Simulation summary

| Compound | Symmetry | System | Functional | Remark | Principal ¹³C hyperfine value (smallest in size) [MHz] | Principal ¹³C hyperfine value (middle in size) [MHz] | Principal ¹³C hyperfine value (largest in size) [MHz] | Core-polarization part of the isotropic ¹³C hyperfine coupling [MHz] |
|---|---|---|---|---|---|---|---|---|
| 4H-silicon carbide | - | Mg–Si defect pair (Mg_Si–Si_C), 4H polytype, charge +1, spin 1/2, on the hexagonal site of Si and the quasi-cubic site of C, about Cs symmetry, nucleus: C with 4 Si at 1.86 to 1.90 Å, 3.44 Å from the atom with the most spin, mean of 2 alike | HSE06 | this charge is never the stable one | 4.29 | 4.62 | 11.7 | -2.17 |
| C | Fd-3m | Mg on C's site next to Sn on C's site, charge -1, spin 1/2, about C1 symmetry, nucleus: C with 4 C at 1.45 to 1.55 Å, 4.37 Å from the atom with the most spin | HSE06 | - | 18.1 | 18.1 | 22.4 | -0.65 |